Mg₃Pt (#194) by r2SCAN -> shear modulus 25.0 GPa, Young's modulus 67.6 GPa, Poisson ratio 0.35, density 5.88 g/cm³, hydrostatic bulk modulus 76.7 GPa, universal anisotropy index 0.86
SrCa₂LaAu₄ (#166) by r2SCAN -> unscreened plasma energy of free electrons 4.67 eV, least unscreened plasma energy over polarisations 4.47 eV, lowest plasmon 2.58 eV, width of clear window above plasmon 0.00 eV, plasmonic quality −ε1/ε2 at 633 nm 1.2, sunlight absorbed by an opaque piece 34 %